When NdCrO3 (Pnma) is measured, the density is 7.088 g/cm³ (perovskite, from unit-cell volume). orthorhombic NdCrO3 was studied in r2SCAN+U, where its shear modulus of elasticity equals 99.6 GPa, its elastic modulus (E) equals 255 GPa, its Poisson's ratio (μ) equals 0.28, its mass density equals 7.02 g/cm3, its bulk modulus under hydrostatic loading equals 192 GPa and its elastic anisotropy (universal index) equals 0.24.

YPd3Zn2 in P63/mmc was studied in DFT (r2SCAN), where its shear modulus of elasticity equals 35.0 GPa, its elastic modulus (E) equals 95.8 GPa, its Poisson's ratio (μ) equals 0.37, its mass density equals 8.84 g/cm3, its bulk modulus under hydrostatic loading equals 119 GPa and its elastic anisotropy (universal index) equals 0.12.